At the rev-vdW-DF2 level, the band of the symmetric N-C stretch of CH3 bonded to N (mixed with the rock of CH3 bonded to N; 3 modes per cell) at the reacting site after the step Ge-H* + Hf(NMe2)4 → Ge-Hf(NMe2)3* + HNMe2 on Ge(100)-(2×1), with one H on each dimer atom (1.3 nm² cell) (remark: the product may have lower forms) shows an intensity-weighted mean harmonic frequency of 935 1/cm. According to HSE06 at r2SCAN's lattice, the complex formed by a C-on-O substitution and a Sn-on-Hf substitution in monoclinic hafnium(IV) oxide (charge +4, at a 3-fold site of O, C1 symmetry, local vibrational mode: the highest of 3, mainly a stretch of O-C) (remark: its lab check passed, but had no case like this) has a harmonic wavenumber of 1567 1/cm. At the r²SCAN level, the complex formed by a Ti-on-Si substitution and H at an interstitial site in beta-trisilicon tetranitride (charge -2, Cs symmetry, local vibrational mode: the 5th highest of 7, mostly of atoms other than the defect's H) shows a harmonic wavenumber of 1207 1/cm. According to rev-vdW-DF2, the band of the twist of SiH2 bonded to two Si (mixed with the rock of SiH3 bonded to Si; one mode per cell) at the reacting site before the step Si2H5* → SiH* + SiH4(g) (at two bonded surface atoms (Si-Si2H5 and Si-H)) on Si(110) covered with hydrogen except at the reacting site (1.3 nm² supercell) has a harmonic wavenumber of 658 1/cm. At the r²SCAN level, the complex formed by an As-on-Si substitution and O at an interstitial site in 4H-carborundum (4H polytype, charge +1, C1 symmetry, local vibrational mode: the only one, an asymmetric C-O-Si stretch) shows a harmonic wavenumber of 1310 1/cm, a harmonic vibrational frequency with ¹⁸O substituted for ¹⁶O at the defect O atom of 1266 1/cm and an ω$_{harm}$ (one ¹²C → ¹³C, 1.38 Å from defect O) of 1293 1/cm. According to HSE06 at r2SCAN's lattice, the complex formed by a C-on-O substitution and F at an interstitial site in alpha-quartz silicon(IV) oxide (charge +1, C1 symmetry, local vibrational mode: the highest of 2, mainly a stretch of F-C) (remark: its lab check passed, but had no case like this) has a harmonic wavenumber of 1434 1/cm. At the HSE06 at r2SCAN's lattice level, a P-on-Zn substitution in B4 zinc monoxide (charge +3, C3v symmetry, local vibrational mode: the 2nd highest of 3 found about its light atoms, mainly a stretch of O-P) (remark: its lab check passed, but had no case like this; further local modes may be missing) shows a harmonic wavenumber of 954 1/cm. According to HSE06 at r2SCAN's lattice, the complex formed by a C-on-Al substitution and an Y-on-Al substitution in corundum (aluminum(III) oxide) (charge +1, C1 symmetry, local vibrational mode: the 3rd highest of 3, mostly of atoms other than the defect's C) (remark: its lab check passed, but had no case like this) has a harmonic wavenumber of 1089 1/cm. At the HSE06 at r2SCAN's lattice level, Al on Ga's site next to interstitial N in wurtzite GaN in P63mc (charge -1, C1 symmetry, local vibrational mode: the 3rd highest of 8, mostly of atoms other than the defect's N and Al) (remark: may lie within the host's longitudinal optical band) shows a harmonic wavenumber of 765 1/cm. At the ωB97X-D3(BJ) level, gaseous Se(SH)⁺ (triplet, cation of: (sulfanyl)selenium) (remark: a ground state's spin is unsure) shows an ω_1 (harmonic, 3 modes in ascending order) of 512 1/cm, an ω_2 (harmonic, 3 modes in ascending order) of 783 1/cm and an ω_3 (harmonic, 3 modes in ascending order) of 2647 1/cm. According to ωB97X-D3(BJ), gaseous ZrOF⁻ (singlet, anion of: fluorooxozirconium) has an ω_1 (harmonic, 3 modes in ascending order) of 208 1/cm, an ω_2 (harmonic, 3 modes in ascending order) of 572 1/cm and an ω_3 (harmonic, 3 modes in ascending order) of 935 1/cm. At the r²SCAN level, the complex formed by As on a lattice site and interstitial C in carbon in Fd-3m (charge 0, Cs symmetry, local vibrational mode: the 3rd highest of 4 found about its light atoms) (remark: the defect's name may not fit its relaxed structure; the defect has a further local mode, which wasn't calculated) shows a harmonic wavenumber of 1466 1/cm and a harmonic frequency with ¹³C substituted for ¹²C at the defect C atom of 1457 1/cm. According to PBEsol at r2SCAN's lattice, C on N's site next to interstitial H in Si2N2O in Cmc21 (charge 0, C1 symmetry, local vibrational mode: the only one, mainly a stretch of C-H) has a harmonic wavenumber of 2902 1/cm. At the PBEsol at r2SCAN's lattice level, the complex formed by an Al-on-Ga substitution and a Si-on-Ga substitution in indium gallium zinc oxide in P2/m (Ga and Zn ordered in rows, charge +1, C1 but nearly Cs symmetry, local vibrational mode: the 2nd highest of 6) (remark: its lab check passed, but had no case like this) shows a harmonic wavenumber of 828 1/cm. At the rev-vdW-DF2 level, the band of the rock of NH2 bonded to Al (3 modes per cell) at the reacting site after the step N-H* + MoO2Cl2 → N-MoO2Cl* + HCl on AlN(10-10) with all Al on-top sites singly occupied by NH$_2$ and all N on-top sites by H (0.9 nm² supercell) (remark: the product may have lower forms; less sure, as it couples to atoms that were held) shows an intensity-weighted mean harmonic frequency of 737 1/cm. According to GGA-PBEsol, the band of the Si-C stretch of CH3 bonded to Si (mixed with the rock of CH3 bonded to Ru and Si; one mode per cell) at the reacting site before the step Cl* + SiMe3* → SiMe3Cl (earlier: SiMe3Cl dissociates at its bond to Cl) on clean Ru(0001) (1.0 nm² supercell) (remark: such values missed their lab check in r2SCAN+rVV10) has a harmonic wavenumber of 656 1/cm. According to ωB97X-D3(BJ), gaseous AsFCl2⁺ (doublet, cation of: dichlorofluoroarsine) has an ω_1 (harmonic, 6 modes in ascending order) of 151 1/cm, an ω_2 (harmonic, 6 modes in ascending order) of 215 1/cm, an ω_3 (harmonic, 6 modes in ascending order) of 222 1/cm, an ω_4 (harmonic, 6 modes in ascending order) of 462 1/cm, an ω_5 (harmonic, 6 modes in ascending order) of 506 1/cm and an ω_6 (harmonic, 6 modes in ascending order) of 793 1/cm. According to GGA-PBEsol, the band of the O-H stretch of OH bonded to Ga (4 modes per cell) on Ga$_2$O$_3$(010) (β phase, hydroxylated, terminal OH 5.8/nm², bridging OH 5.8/nm²) (1.4 nm² supercell) (remark: such values missed their lab check in r2SCAN+rVV10) has an intensity-weighted mean harmonic frequency of 3634 1/cm. According to GGA-PBEsol, H at an interstitial site in molybdenite (moly disulfide) in P6$_3$/mmc (2H polytype, at the measured lattice, charge 0, Cs symmetry, local vibrational mode: the 2nd highest of 3, a bend or wag of H across its bond to S) has a harmonic wavenumber of 537 1/cm. At the ωB97X-D3(BJ) level, gaseous IrCl2Br⁺ (quartet, cation of: bromodichloroiridium) (remark: a ground state's spin is unsure) shows an ω_1 (harmonic, 6 modes in ascending order) of 77 1/cm, an ω_2 (harmonic, 6 modes in ascending order) of 99 1/cm, an ω_3 (harmonic, 6 modes in ascending order) of 114 1/cm, an ω_4 (harmonic, 6 modes in ascending order) of 336 1/cm, an ω_5 (harmonic, 6 modes in ascending order) of 457 1/cm and an ω_6 (harmonic, 6 modes in ascending order) of 476 1/cm.